Calculated properties

Ta3Nb2Ru5 in P4/mmm, #123; GGA-PBEsol; V/N 15.5 A^3/atom
Ga3PAsSb in Imm2, #44, under biaxial strain of +1% in the (001) plane; PET-OMat-S+D3(BJ) (machine-learned potential); strain energy 1.389 meV per atom; mean in-plane stress (negative in compression) 0.921 GPa
TiSi in Cmmm, +3% biaxial strain in the (001) plane; GGA-PBE (remark: without LO-TO splitting); top zone-centre optical mode 344 cm-1
InGaSSe in P3m1, #156, under biaxial strain of -1.5% in the (0001) plane; PBE+D3(BJ); harmonic average of the effective mass of holes over crystal directions 0.303 m0; strain energy 3.940 meV per atom; mean in-plane stress (negative in compression) -1.575 GPa
BiNiO2S in P4mm, #99; HSEsol; theoretical band-gap energy 0.00 eV
SrPb2Zr2Nb2O12 in R-3m, #166; SevenNet-0+D3(BJ) (machine-learned potential) (remark: without LO-TO splitting); top zone-centre optical mode 866 cm-1
ZnSn3O4 in Pmm2, #25, pressure: 4.5 GPa; PBE+D3(BJ); theoretical band-gap energy 0.00 eV
LiTlCl3 in Fm-3m, #225; HSE06@PBE (remark: doubtful: differences from other cells or methods may come from unequal k-meshes, smearings or other settings); theoretical band-gap energy 1.43 eV
Ga4SeS3 in P3m1, #156, under biaxial strain of +1% in the (0001) plane; PBEsol+D3; V/N 22.0 A^3/atom
wurtzite aluminum antimonide in P63mc, #186, ε_biax = -2.25% in the (10-10) plane, all other strains zero; GGA-PBEsol; theoretical Eg (direct) 0.887 eV [experiment: unstrained AlSb (F-43m): smallest direct gap 2.2 eV (Gamma-point gap)]
Li2TaNbO6 in R3; HSE06@PBE; theoretical Eg (direct) 5.475 eV
YSeH in P-6m2, #187, under biaxial strain of +1.5% in the (0001) plane; PET-OMat-S (machine-learned potential); V/N 17.2 A^3/atom
TaZrC2 in P4/mmm; GGA-PBEsol; V/N 11.7 A^3/atom
Y2Sc2BN5 in R3m, #160; GGA-PBEsol; formation energy -1.19 eV per atom
ottemannite tin sesquisulfide in Pnma, #62, ε_biax = +3% in the (010) plane, all other strains zero; DFT-LDA (remark: doubtful); conduction-band effective mass 0.68 m0
Ag2W3O9 in P-3m1; GGA-PBE; N(E) within ~0.4 eV of EF 0.180 states/eV per atom